| formula | space group | method | formation enthalpy [eV per atom] |
|---|---|---|---|
| Nb<sub>3</sub>Si (niobium silicide) | #82 | GGA-PBE | -0.41 |